compound; system; method; remark; result
bare Si(100) slab with p(2×2) dimer buckling; P atom (bonded to 3 Cl, and to Si of the surface) of intact adsorbed PCl3, adsorption density 0.85 nm⁻²; HSE06 ΔSCF on r2SCAN+rVV10 geometries; "not checked against measurements; at best metastable, as a reacted form is lower; less sure, as electrons probably drifted into a level that the hole pulls down"; P 2p3/2 binding energy shift relative to P bonded to 3 Cl in gas-phase PCl3 -1.57 eV
pristine Cu(111); P atom (bonded to 4 Cu of the surface) of reacted PCl3 (split into P (on Cu) and 3 × Cl (on Cu)), adsorption density 1.14 nm⁻²; RPBE ΔSCF on r2SCAN+rVV10 geometries; "not checked against measurements; other products may be lower"; P 2p3/2 chemical shift from phosphorus bonded to 3 Cl in the free PCl3 molecule, vacuum-referenced by adding the adsorbate-free surface's work function -7.13 eV
monoclinic HfO2(-111) hydroxylated to 2.3 bridged and 2.3 terminal OH groups/nm²; P atom (bonded to 3 H, and to Hf of the surface) of intact adsorbed PH3, adsorption density 0.76 nm⁻²; HSE06 ΔSCF on r2SCAN+rVV10 geometries; not checked against measurements; P 2p3/2 binding energy shift relative to P bonded to 3 H in gas-phase PH3 -0.61 eV
bare Ir(111); P atom (bonded to 3 H, and to Ir of the surface) of intact adsorbed PH3, coverage 0.98 per nm²; PBEsol ΔSCF on r2SCAN+rVV10 geometries; "not checked against measurements; at best metastable, as a reacted form is lower"; P 2p3/2 chemical shift from phosphorus bonded to 3 H in the free PH3 molecule, vacuum-referenced by adding the adsorbate-free surface's work function -0.66 eV
bare, unpassivated NiSi(010) (space group No. 62, Pnma setting, b shortest); P atom (bonded to 3 H, and to Ni of the surface) of intact adsorbed PH3, adsorption density 0.89 nm⁻²; r2SCAN ΔSCF on r2SCAN+rVV10 geometries; "not checked against measurements; the thin slab distorts; the surface is metastable, as it has a lower form; at best metastable, as a reacted form is lower"; "P 2p3/2 chemical shift from phosphorus bonded to 3 H in the free PH3 molecule, vacuum-referenced by adding the adsorbate-free surface's work function -1.46 eV; initial-state P 2p3/2 binding energy shift (vs. P bound to 3 H in gaseous PH3, work function of the adsorbate-free surface added) 1.58 eV; final-state (FS) term of the P 2p3/2 CLS (ref. P bound to 3 H in PH3 gas, adsorbate-free surface WF added) -3.04 eV"
pristine am-InGaZnO4 surface; P atom (bonded to 3 H, and to Zn of the surface) of intact adsorbed PH3, adsorption density 0.86 nm⁻²; HSE06 ΔSCF on r2SCAN+rVV10 geometries; "not checked against measurements; one small patch, and a learned potential made the glass"; P 2p3/2 binding energy shift relative to P bonded to 3 H in gas-phase PH3 1.01 eV
pristine W(110); "P atom (in HP; bonded to H, and to 4 W of the surface) of reacted PH3 (split into HP (on W) and 2 × H (on W)), adsorption density 0.88 nm⁻²"; PBEsol ΔSCF on r2SCAN+rVV10 geometries; "not checked against measurements; other products may be lower"; P 2p3/2 chemical shift from phosphorus bonded to 3 H in the free PH3 molecule, vacuum-referenced by adding the adsorbate-free surface's work function -2.78 eV
bare RuAl(110); P atom (bonded to 3 H, and to Ru of the surface) of intact adsorbed PH3, coverage 1.00 per nm²; PBEsol ΔSCF on r2SCAN+rVV10 geometries; "not checked against measurements; at best metastable, as a reacted form is lower"; P 2p3/2 chemical shift from phosphorus bonded to 3 H in the free PH3 molecule, vacuum-referenced by adding the adsorbate-free surface's work function -1.71 eV
pristine Rh(111); P atom (bonded to 3 Rh of the surface) of reacted PCl3 (split into P (on Rh) and 3 × Cl (on Rh)), adsorption density 1.01 nm⁻²; RPBE ΔSCF on r2SCAN+rVV10 geometries; "not checked against measurements; other products may be lower"; P 2p3/2 chemical shift from phosphorus bonded to 3 Cl in the free PCl3 molecule, vacuum-referenced by adding the adsorbate-free surface's work function -6.07 eV
bare Mo(110); P atom (bonded to 4 Mo of the surface) of reacted PCl3 (split into P (on Mo) and 3 × Cl (on Mo)), coverage 0.89 per nm²; RPBE ΔSCF on r2SCAN+rVV10 geometries; "not checked against measurements; other products may be lower"; P 2p3/2 chemical shift from phosphorus bonded to 3 Cl in the free PCl3 molecule, vacuum-referenced by adding the adsorbate-free surface's work function -7.11 eV